DFT results

[r2SCAN+rVV10] Ba4Zr3TiO12 [Im-3m], (211) surface: surface energy = 1.54 J/m2
[DFT (r2SCAN)] ZnAg2GeTeS3 [Cm, #8], (001) slab: surface energy = 0.40 J/m2
[DFT (r2SCAN)] KPbIO6 [P312], (10-13) surface (remark: may be polar): surface energy = 0.54 J/m2
[DFT (r2SCAN)] A15 PtTi3, (210) slab: surface energy = 2.20 J/m2
[r2SCAN+rVV10] CrB-type TaB, (041) slab: surface energy = 4.00 J/m2
[DFT (r2SCAN)] AlFe3Y2 [R-3m, #166], (10-11) slab: surface energy = 1.64 J/m2
[DFT (r2SCAN)] ZnBeTa [Imma, #74], (010) slab: surface energy = 2.51 J/m2
[DFT (r2SCAN)] ScGe2 [Cmcm, #63], (130) slab: surface energy = 1.07 J/m2